Calculated properties

Rb3Ag2HP4O14 (space group P-1)
functional: r2SCAN shifted to the HSE06 gap
refractive index at long wavelengths: 1.80
electronic permittivity: 3.24
refractive index at 589 nm: 2.15
birefringence at long wavelengths: 0.552
birefringence at 589 nm: 1.303
onset of direct absorption at 1 per μm: 2.45 eV

UAgCsTe₃ (space group Cmcm)
functional: r2SCAN+rVV10
mean Bader basin volume (Cs): 38.2 Å³
mean Bader basin volume (Ag): 22.6 Å³
mean Bader basin volume (U): 22.7 Å³
mean Bader basin volume (Te): 43.5 Å³

Ca₅Ge₅Si₂ (space group C2/m)
functional: r²SCAN
electrons per atom (filled shells, Ge 4s): 1.6
band centre from the Fermi level (filled shells, Ge 4s): -8.20 eV
electrons per atom (filled shells, Ge 4p): 3.4
band centre from the Fermi level (filled shells, Ge 4p): -2.33 eV
electrons per atom (filled shells, Si 3p): 3.2
band centre from the Fermi level (filled shells, Si 3p): -3.42 eV

InZnPd₂Sc₄ (space group R-3m)
functional: r²SCAN
remark: metallic, and in good metals electrons carry most of the heat
bulk over shear modulus: 2.86
longitudinal sound speed: 4.79 km/s
transverse sound speed: 2.34 km/s
mean sound speed: 2.63 km/s
Debye temperature: 293 K
minimum lattice thermal conductivity: 0.74 W/(m K)

Mg7Ga (space group P-6m2)
functional: r²SCAN
mean Bader charge (Ga): -2.77 e

Sc₂YAs (space group Cmcm)
functional: r²SCAN
mean Bader basin volume (Y): 21.2 Å³
mean Bader basin volume (Sc): 19.8 Å³
mean Bader basin volume (As): 32.8 Å³

AuAg₄La₅ (space group P4/mmm)
functional: r²SCAN
absorption of a small sphere in water (400 to 700 nm): 28 μm²/μm³
absorption of a small sphere in water (700 to 1350 nm): 7.7 μm²/μm³

RuCoS₄ (space group P2₁/c)
functional: r²SCAN
net moment: 0.2 μB per atom

C8H16CdCl4N6 (space group P-1)
functional: r2SCAN+rVV10 shifted to the HSE06 gap
refractive index at long wavelengths: 1.72
electronic permittivity: 2.95
refractive index at 589 nm: 1.74
birefringence at long wavelengths: 0.077
birefringence at 589 nm: 0.081
Abbe number: 48

CaNiBi2 (space group P4/nmm)
functional: r2SCAN+rVV10
colour CIELAB (L*): 79
colour CIELAB (a*): 6
colour CIELAB (b*): 8
colour CIELAB (C*): 10

La₄SrSe₅ (space group C2/m)
functional: r2SCAN+rVV10
mean Bader basin volume (Sr): 18.8 Å³
mean Bader basin volume (La): 23.7 Å³
mean Bader basin volume (Se): 34.2 Å³

TaSnS₂ (space group P-6m2)
functional: r²SCAN
field gradient Vzz (Sn): 16.2 ×10²¹ V/m²
field gradient's asymmetry (Sn): 0.00
field gradient Vzz (Ta): -9.86 ×10²¹ V/m²
field gradient's asymmetry (Ta): 0.00
quadrupole coupling size (Ta): 756 MHz
highest NQR line (Ta): 162 MHz

SnAg₂Se₂S (space group Cmc2₁)
functional: r2SCAN+rVV10 shifted to the HSE06 gap
refractive index at 589 nm (along a): 3.42
refractive index at 589 nm (along b): 2.79
refractive index at 589 nm (along c): 2.63

PdRh₆Cr₅ (space group Immm)
functional: r²SCAN
volume: 14 Å³ per atom

PuNaCsCl₆ (space group P-31c)
functional: r2SCAN+U
mean Bader basin volume (Cs): 39.9 Å³
mean Bader basin volume (Na): 9.3 Å³
mean Bader basin volume (Pu): 18.1 Å³
mean Bader basin volume (Cl): 36.4 Å³

EuRhP₂O₈ (space group C2/m)
functional: r²SCAN
site moments (Rh): 0.14 μB